DFT results

Within r2SCAN, a Zn atom (bonded to 4 O at 1.87 to 2.13 Å) in a-InGaZnO4 at a low density of 5.24 g/cm³ (defect-free, quenched sample 7) (remark: such values missed their lab check; a learned potential made the glass; the sign means little, as η is near 1) is found to have a quadrupole coupling C_Q of ⁶⁷Zn of 28.5 MHz and a field-gradient asymmetry η of 0.95.